Calculated properties

- 4H-SiC(0001̄):H (one H per top C atom) following adsorption of 4.1 HCl per square nanometre, in-plane supercell area: 0.98 nm2: r²SCAN+rVV10 (remark: a rebuilt layer, which a real surface needn't reach; on the hexagonally stacked one of this polytype's two terraces) mean Bader charge (added H bonded to 1 C) -0.02 e, mean H-C bond length (added H bonded to 1 C) 1.085 Å
- initially bare anatase TiO2(001), after replacing 5.5 O per nm² by 2 Cl each, 1.28 nm² cell: r²SCAN+rVV10 (remark: a rebuilt layer, which a real surface needn't reach; the starting surface has a lower form) mean Bader charge (added Cl bonded to 1 Ti) -0.52 e, mean Cl-Ti bond length (added Cl bonded to 1 Ti) 2.192 Å
- bare SrO-terminated tetragonal SrTiO₃(001) after adsorption of 7.4 HF per nm², in-plane supercell area: 1.21 nm2: r²SCAN+rVV10 (remark: a rebuilt layer, which a real surface needn't reach) mean Bader charge (added H bonded to 1 O) 0.63 e, mean H-O bond length (added H bonded to 1 O) 0.981 Å
- hydroxylated α-Al2O3(1-102), with 4.1 terminal OH and 4.1 bridging OH per nm², after adsorbing 6.6 HCl per nm², in-plane supercell area: 1.22 nm2: r²SCAN+rVV10 (remark: a rebuilt layer, which a real surface needn't reach; the starting surface has a lower form) mean Bader charge (added H bonded to 1 O) 0.63 e, mean H-O bond length (added H bonded to 1 O) 0.982 Å